compound, system, theory, remark, result
bare Ru(0001), "reaction triazole → C2H2N3* + H* (by C-H scission; triazole = 1,2,4-triazole), 1.01 nm² cell, gas at 10 Pa", transition-state theory on r2SCAN+rVV10, this method missed its lab check on sticking probabilities; assumes that the H is carried off, "log10 of the net rate per site in s⁻¹, ignoring competing reactions (150 °C) 4.5; log10 of the net rate per site in s⁻¹, ignoring competing reactions (250 °C) 4.4; log10 of the net rate per site in s⁻¹, ignoring competing reactions (350 °C) 4.4; log10 of the net rate per site in s⁻¹, ignoring competing reactions (450 °C) 4.4"
OH-terminated amorphous Al2O3 (7.2 OH nm⁻²), "reaction MoOF4 → MoOF3* + F* at a full inhibitor layer of bis(dimethylamino)dimethylsilane (bound by SiMe2(NMe2)2 + H* → SiC4H12N* + C2H7N; 1.8 per nm²), 1.11 nm² surface unit cell, gas-phase pressure of 10 Pa", transition-state theory on rev-vdW-DF2//r2SCAN+rVV10, "not checked against measurements; from a constrained structure, not a true saddle; one patch of a glass that a learned potential made; the product can fall back, so it assumes a further step that takes 1 s; the slab has a lower form; the top may be a constrained point on the way into the layer; with estimated vibrations", "log10 of the net rate per site in s⁻¹, ignoring competing reactions (250 °C) -4.0; log10 of the net rate per site in s⁻¹, ignoring competing reactions (400 °C) -6.3; log10 of the net rate per site in s⁻¹, ignoring competing reactions (550 °C) -7.7"
clean W(110) surface, "reaction CH3SO3* → CH3* + SO2* + O* at a full inhibitor layer of methanesulfonic acid (bound by MeSO3H → CH3SO3* + ½ H2; 6.1 per nm²), 1.48 nm² periodic slab model", transition-state theory on rev-vdW-DF2//r2SCAN+rVV10, "r2SCAN+rVV10 missed its lab check on layers' densities and losses; faster ways of decomposing weren't searched; other bonds change too; the product can fall back, so it assumes a further step that takes 1 s; the products may lie far above their lowest places; with estimated vibrations", "log10 of the net rate per site in s⁻¹, ignoring competing reactions (150 °C) -10.7; log10 of the net rate per site in s⁻¹, ignoring competing reactions (250 °C) -8.6; log10 of the net rate per site in s⁻¹, ignoring competing reactions (350 °C) -7.2; log10 of the net rate per site in s⁻¹, ignoring competing reactions (450 °C) -6.2"
clean Mo(110) surface, "reaction MoO2Cl2 → MoO2Cl* + Cl* at a full inhibitor layer of 1,2,4-triazole (bound by triazole → C2H3N3*; 2.6 per nm²), 1.54 nm² surface unit cell, gas-phase pressure of 10 Pa", transition-state theory on rev-vdW-DF2//r2SCAN+rVV10, "not checked against measurements; the product can fall back, so it assumes a further step that takes 1 s; with estimated vibrations", "log10 of the net rate per site in s⁻¹, ignoring competing reactions (250 °C) 0.2; log10 of the net rate per site in s⁻¹, ignoring competing reactions (400 °C) 1.4; log10 of the net rate per site in s⁻¹, ignoring competing reactions (550 °C) 1.0"
bare Cu(111), "reaction HfCp(NMe2)3 → C11H22HfN3* + H* (by C-H scission; HfCp(NMe2)3 = (cyclopentadienyl)tris(dimethylamido)hafnium) at a full inhibitor layer of butylphosphonic acid (bound by BuPO3H2 → PC4H10O3* + ½ H2; 5.4 per nm²), less one molecule per cell,, 1.48 nm² cell, gas at 10 Pa", transition-state theory on r2SCAN+rVV10, "not checked against measurements; a surface atom is drawn up, over an unknown barrier; from a constrained structure, not a true saddle; the final products' energy is unknown; the inhibitors move aside, over an unknown barrier; the reference layer relaxed to a lower form; with estimated vibrations", "log10 of the net rate per site in s⁻¹, ignoring competing reactions (150 °C) -31.5; log10 of the net rate per site in s⁻¹, ignoring competing reactions (250 °C) -26.0; log10 of the net rate per site in s⁻¹, ignoring competing reactions (350 °C) -22.2"
amorphous SiO2 with 4.1 OH per nm² plus the O-MoO2Br* groups left by O-H* + MoO2Br2 → O-MoO2Br* + HBr, "reaction MoO2Br* + H2 → MoHO2* + HBr, 1.45 nm² surface unit cell, gas-phase pressure of 10 Pa", transition-state theory on optB88-vdW//r2SCAN+rVV10, not checked against measurements; no saddle was found; one patch of a glass that a learned potential made; the reference surface relaxed to a lower form; the slab has a lower form, "log10 of the net rate per site in s⁻¹, ignoring competing reactions (150 °C) -11.6; log10 of the net rate per site in s⁻¹, ignoring competing reactions (250 °C) -8.5; log10 of the net rate per site in s⁻¹, ignoring competing reactions (350 °C) -6.5; log10 of the net rate per site in s⁻¹, ignoring competing reactions (450 °C) -5.0"
"(0001) surface of wurtzite CoO bearing 5.7 bridging OH groups per square nanometre, representing cobalt native oxide", "reaction [C4H9S]* + MoCl5 → Cl* + [C4H9S]MoCl4 at a full inhibitor layer of butanethiol (bound by BuSH + OH* → C4H9S* + H2O; 5.7 per nm²), less one molecule per cell,, 1.40 nm² surface unit cell, gas-phase pressure of 10 Pa", transition-state theory on HSE06-D3(BJ)//r2SCAN+rVV10, "not checked against measurements; from a constrained structure, not a true saddle; in the adsorbed product the ligand only bridges to the surface; its electronic state is in doubt; other bonds change too; the adsorbed precursor is ionized, so this holds only at about one per cell; the top may be a constrained point on the way into the layer; with estimated vibrations", "log10 of the net rate per site in s⁻¹, ignoring competing reactions (250 °C) -6.3; log10 of the net rate per site in s⁻¹, ignoring competing reactions (400 °C) -4.9; log10 of the net rate per site in s⁻¹, ignoring competing reactions (550 °C) -4.1"
"Cu2O(100) with a bridging OH density of 5.6 nm⁻², as a model of the native oxide on Cu", "reaction O-H* + MoCl5 → O-MoCl4* + HCl at a full inhibitor layer of aniline (bound by aniline + OH* → C6H6N* + H2O; 4.2 per nm²), less one molecule per cell,, 1.43 nm² surface unit cell, gas-phase pressure of 10 Pa", transition-state theory on rev-vdW-DF2//r2SCAN+rVV10, "not checked against measurements; an unconfirmed saddle; the adsorbed precursor is ionized, so this holds only at about one per cell; with estimated vibrations", "log10 of the net rate per site in s⁻¹, ignoring competing reactions (250 °C) 1.0; log10 of the net rate per site in s⁻¹, ignoring competing reactions (400 °C) 0.9; log10 of the net rate per site in s⁻¹, ignoring competing reactions (550 °C) 0.6"